Simulation summary

PBEsol gives orthorhombic MoNiB₂ (space group Pnma) a formation energy of -0.44 eV/atom.
rSCAN predicts that monoclinic Ta₃Si₄Ge₂ (space group C2) (remark: doubtful: it includes the strain energy of another functional's geometry) has a formation energy of -0.35 eV/atom.
PET-OMAD-S (machine-learned potential) gives monoclinic Cu₂HgSnSeS₂Te (space group Cm) a formation energy of -0.24 eV/atom.
r2SCAN+rVV10 predicts that trigonal Ba₂NiCu₃Si₂ (space group P3m1) has a formation energy of -0.33 eV/atom.
MS2 predicts that tetragonal Co₂HfGe₂ (space group I4/mmm) (remark: doubtful: it includes the strain energy of another functional's geometry) has a formation energy of -0.48 eV/atom.
r²SCAN predicts that monoclinic LuS₂ (space group P2₁/c) has a formation energy of -1.89 eV/atom.
MACE-MPA-0 (machine-learned potential) predicts that hexagonal Mn₄CdGaC₂ (space group P6̄m2) has a formation energy of -0.12 eV/atom.
PET-OMAD-S+D3(BJ) (machine-learned potential) gives Sb2S2Se (space group Pnnm) a formation energy of -0.26 eV/atom.
Experimentally, AgBiSe2 (P-3m1) has a formation enthalpy of -94.1 kJ/mol (298 K, EMF). WC predicts that β-AgBiSe₂ (remark: doubtful: it includes the strain energy of another functional's geometry) has a formation energy of -0.27 eV/atom.
WC predicts that monoclinic Ca₃Hg₂As₄ (space group C2/m) (remark: doubtful: it includes the strain energy of another functional's geometry) has a formation energy of -0.74 eV/atom.
PET-MAD-S 1.6 (machine-learned potential) predicts that tetragonal ZrGe₅P₈ (space group I4̄) has a formation energy of 0.05 eV/atom.
r²SCAN gives trigonal Fe₂Co₃Ga (space group P3̄m1) (remark: doubtful: it includes the strain energy of another functional's geometry) a formation energy of -0.26 eV/atom.
r²SCAN gives orthorhombic RaAg₂SiS₄ (space group I222) a formation energy of -1.05 eV/atom.
vdW-DF2 gives monoclinic Rb₄CuAgP₂ (space group C2/m) (ordered, space group C2/m, 33% unlike pairs) (remark: doubtful: it includes the strain energy of another functional's geometry) a formation energy of -0.45 eV/atom.
SevenNet-l3i5 (machine-learned potential) gives Ce2CuAuO2S2 (space group P21/m) a formation energy of -1.88 eV/atom.
r²SCAN gives monoclinic LaAg₂BiS₄ (space group P2/m) a formation energy of -0.93 eV/atom.
LDA gives hexagonal ZrCu₂Si (space group P6₃/mmc) (remark: doubtful: it includes the strain energy of another functional's geometry) a formation energy of -0.41 eV/atom.
r2SCAN+SOC predicts that monoclinic Au₂AgCu₂Ga₂ (space group C2/m) (remark: doubtful: it includes the strain energy of another functional's geometry) has a formation energy of -0.07 eV/atom.
LDA predicts that NbAlF3 (space group Pm-3m) has a formation energy of -1.67 eV/atom.
MACE-MPA-0 (machine-learned potential) predicts that tetragonal U₂RhCd₈ (space group P4/mmm) has a formation energy of 0.19 eV/atom.
PBEsol predicts that CdRhTe (space group F-43m) has a formation energy of -0.19 eV/atom.
r²SCAN gives orthorhombic ordered SnSe₀.₇₅Te₀.₂₅ (space group Cmmm) a formation energy of -0.36 eV/atom.
RPA@r2SCAN gives hexagonal Ti₂ZrRuN₄ (space group P6̄m2) a formation energy of -0.85 eV/atom.
PET-OMat-S (machine-learned potential) predicts that Pb3S2Se (space group P63/mmc) has a formation energy of -0.48 eV/atom.
HSE06 gives tetragonal AuScTe₂ (space group I4̄2d) a formation energy of -0.75 eV/atom.
PBEsol predicts that monoclinic Ni₄Ag₃In₃ (space group P2/m) has a formation energy of 0.05 eV/atom.
WC gives Hf4AuCdC2 (space group P-6m2) (remark: doubtful: it includes the strain energy of another functional's geometry) a formation energy of -0.71 eV/atom.
PBEsol gives Tl2CrFCl3 (space group Immm) (remark: doubtful: it relaxed to a cell whose proportions differ from the given one's by over 8%) a formation energy of -1.23 eV/atom.
r²SCAN gives tetragonal ScNbCoZn (space group P4mm) a formation energy of -0.14 eV/atom.
optB88-vdW predicts that tetragonal NbRu₂Cu (space group P4/mmm) (remark: doubtful: it includes the strain energy of another functional's geometry) has a formation energy of -0.08 eV/atom.
HSE06+D3(BJ) predicts that trigonal Ta₂WS₄Te₂ (space group P3m1) (remark: doubtful: it includes the strain energy of another functional's geometry) has a formation energy of -0.83 eV/atom.
HSE06 gives monoclinic SrMgO₄ (space group C2) a formation energy of -1.72 eV/atom.